First-principles data

We ran DFT (r2SCAN) on the (110) face of Sc2Mn3Ir (C2/m) and found that its work function is 3.13 eV.

We ran DFT (r2SCAN) on the (11-20) face of Mg5NbRh6 (P-3m1) and found that its work function is 4.25 eV.

We ran DFT (r2SCAN) on the (101) face of Pd2Ge (I4/mmm) and found that its work function is 4.44 eV.

We ran DFT (r2SCAN) on the (001) surface of MgTiRh (P4/nmm) and found that its work function is 2.96 eV.